First-principles data

When the tetragonal Lu₂Ni₂In(100) surface (space group P4/mbm) (7.2 Å film) is calculated with HSE06, the work function is 3.25 eV. We ran vdW-DF2 on hexagonal YZr₃ (space group P6₃/mmc) and found that its theoretical band gap is 0.00 eV. When a vanadium dopant on a Mo site (site 1 of 3) in trigonal Mo₃SnS₇Te (space group P3m1) (1 in 9) is calculated with r2SCAN, the density of states within about 0.4 eV of the Fermi level is 0.136 states/eV per atom. When P substituting for N (next to 3 Mo and 2 Zr) in ZrMoN2 (space group P-6m2) (1 in 16) is calculated with HSE06, the substitution energy is 1.20 eV. We ran PET-OMat-S (machine-learned potential) on orthorhombic Ca₆Pt₅Ag (space group Cmmm) and found that its shear modulus (Hill average) is 18.96 GPa, its Young's modulus (Hill average) is 51.73 GPa, its Poisson's ratio (Hill average) is 0.364, its longitudinal speed of sound in a polycrystal is 3.267 km/s, its transverse speed of sound in a polycrystal is 1.510 km/s and its elastic Debye temperature is 180.6 K. We ran HSE12s on the (11-20) surface of TaVB4 (space group P6/mmm) (7.6 Å film) and found that its theoretical band gap is 0.00 eV. We ran r²SCAN+rVV10 on the tetragonal MgInAl(100) surface (space group P4/nmm) (10.8 Å film) and found that its work function is 3.96 eV. We ran r2SCAN on the orthorhombic Ti₃SiC(001) surface (space group Pnma) (11.8 Å film) and found that its surface energy is 2.49 J/m2. We ran r2SCAN on the rhombohedral Tl₂MnSnCl₆(112̄0) surface (space group R3̄) (14.8 Å film) (remark: not the ground state) and found that its net moment is 0.50 μB/atom. When a neutral Ga-on-As antisite (site 2 of 5) in Ga2Al3As5 (space group Cm) (30-atom cell) is calculated with r2SCAN, the mean outward shift of the defect site's first shell of neighbours is 0.023 Å and the largest shift of a host atom is 0.054 Å. When CrCo8 (space group I4/mmm) is calculated with PBEsol (remark: doubtful), the volume is 10.3 Å³/atom. We ran mBJ on monoclinic LaInZnTeSe₂ (space group Pm) and found that its hole mass (harmonic mean over directions) is 0.554 m_e. When a (100) slab of CaAuGa (about 8 Å thick (on the ordered crystal's own axes), with Ba for the outermost Ca) is calculated with r2SCAN, the density of states within about 0.2 eV of the Fermi level is 0.513 states/eV per atom. When rhombohedral Ca₄HfNb₃N₈ (space group R3̄m) is calculated with HSE06, the density of states within about 0.4 eV of the Fermi level is 0.234 states/eV per atom. We ran HISS on the (010) surface of Hf3Pd2NiGaAl2 (space group Amm2) (18.2 Å film) and found that its work function is 4.19 eV. When a neutral Pd-on-Au antisite (site 2 of 2) in PdAu4Ag5 (space group P4/mmm) (40-atom cell, from the pure elements) is calculated with OFR2 (remark: doubtful: it includes the strain energy of another functional's geometry), the defect formation energy is -0.11 eV. When FeCr2Se4 (space group C2/m) is calculated with PBEsol+DMFT, the largest lasting moment of a d shell in the paramagnet is 3.237 μB and the largest instantaneous moment of a d shell is 3.465 μB. When TbTi2Ga4 (space group I4/mmm) is calculated with r2SCAN (remark: doubtful), the volume is 17.7 Å³/atom. We ran LDA on Y3CoAl3Sn2 (space group P-62m) (remark: doubtful: it includes the strain energy of another functional's geometry) and found that its energy of formation is -0.67 eV/atom. We ran TM on neutral Se on the Mo site in monoclinic TiMoSe₄ (space group Cm) (36-atom cell) and found that its density of states within about 0.4 eV of the Fermi level is 0.473 states/eV per atom. When an atomically thin sheet of orthorhombic CuAsSe₂ (space group Pnma) (1 layer) is calculated with r²SCAN+D3(BJ), the ionization energy is 4.53 eV. When tetragonal YLuCl₅F (space group I4mm) is calculated with PBEsol (remark: doubtful: the cell and its end members may not have kept one structure), the energy of mixing from YLuF6 and YLuCl6 in the Fm-3m structure is 13.47 meV/atom. We ran WC on a neutral vacant Cu site (next to 10 Cu and 2 P) in cubic Cu₇P (space group Fm3̄m) (32-atom cell) and found that its density of states within about 0.4 eV of the Fermi level is 0.294 states/eV per atom. When tetragonal Nb₁₀FeCo (space group I4/mmm) is calculated with PBEsol, the volume is 16.2 Å³/atom.